Computed values

Rb2AgAlH6 (I4/mmm) was studied in r2SCAN with spin–orbit coupling, where its valence spin splitting equals 0.00 meV, its valence spin splitting coefficient α equals 0.00 eV Å, its conduction spin splitting equals 0.00 meV and its conduction spin splitting coefficient α equals 0.00 eV Å.
Within DFT (r2SCAN), orthorhombic barium ytterbium copper oxide (BaYb2CuO5) (Pnma) is found to have a net magnetic moment of 0.00 μB per atom.